Formula & Space group & System & Method & Result \\
\hline
TiSnS$_{3}$Se & P3m1 & point defect $\mathrm{As_{S}}$ (site 1 of 3), dopant: As, 8.33% & PBE+D3(BJ) & calculated electronic gap between occupied and empty levels 0.000 eV \\
lithium niobite (LiNbO$_{2}$) & - & point defect $\mathrm{F_{O}}$, site fraction 1/16 & r2SCANh & calculated electronic gap between occupied and empty levels 0.000 eV \\
TiGeO$_{4}$ & C2/c & vanadium-for-Ti substitution, site fraction 1/4 & PBE0 & calculated electronic gap between occupied and empty levels 3.684 eV; total spin moment per cell 1 μB; maximum spin magnetic moment on a single atom 1.025 μB \\
YSc$_{2}$N$_{3}$ & C2/m & point defect $\mathrm{Zr_{Y}}$, site fraction 1/5 & GGA-PBEsol & calculated electronic gap between occupied and empty levels 0.000 eV \\